DFT results

- tetragonal Ag<sub>2</sub>RuSc<sub>3</sub> in P4/mmm, No. 123, +2% uniaxial strain along [001], other dimensions held: r²SCAN minimum optical phonon frequency ω<sub>min</sub> at the Γ point (imaginary modes negative) 73.43 cm⁻¹
- TiRh3 in Pm-3m, -3% uniaxial strain along [111]: GGA-PBEsol mean density of states in a window of roughly ±0.2 eV centred on E<sub>F</sub> 0.892 states/eV per atom, average band velocity magnitude at E<sub>F</sub> 4.165 10⁵ m/s, total energy per atom referenced to zero strain 18.89 meV atom⁻¹, σ (uniaxial, tension positive) -14.91 GPa
- Ta2GeC in R3m: r²SCAN mean density of states in a window of roughly ±0.2 eV centred on E<sub>F</sub> 0.267 states/eV per atom, average band velocity magnitude at E<sub>F</sub> 6.195 10⁵ m/s
- orthorhombic InAu<sub>4</sub>Y in Cmmm, No. 65: HSE V/N 19.7 Å^3/atom
- orthorhombic Ni<sub>4</sub>CoMn in Pmm2, No. 25: rVV10 (remark: doubtful: it includes the strain energy of another functional's geometry) formation energy from the elements 0.01 eV per atom
- monoclinic Au<sub>2</sub>SrBa<sub>3</sub>O<sub>4</sub>Br<sub>2</sub> in Cm, No. 8: GGA-PBEsol (remark: without LO-TO splitting) ω<sub>max</sub>(Γ) 590 cm⁻¹
- monoclinic Cu<sub>3</sub>YLa<sub>2</sub>O<sub>6</sub> in C2/m, No. 12: r²SCAN formation energy from the elements -2.57 eV per atom
- orthorhombic AgCu<sub>3</sub>Cs<sub>4</sub> in Pmm2, No. 25, -1% biaxial strain in the (001) plane: PET-OMat-S (machine-learned potential) V/N 40.8 Å^3/atom
- cubic Ni<sub>2</sub>HfMg in Fm-3m, No. 225: optB88-vdW (remark: without LO-TO splitting) ω<sub>max</sub>(Γ) 315 cm⁻¹
- MgZnO2 in P4/nmm: HSE theoretical energy gap 3.72 eV; vs experiment: Mg0.5Zn0.5O (alloy): band gap 4.5 eV (film, metastable solid solution)
- InAu2Sb in R-3m, +2.4% uniaxial strain along [1-100]: r2SCAN+SOC V/N 22.7 Å^3/atom
- tetragonal K<sub>2</sub>Cs<sub>2</sub>OBr<sub>2</sub> in I4/mmm, No. 139: MS-B86bl (remark: doubtful) harmonic mean of the directional hole effective masses 2.238 m₀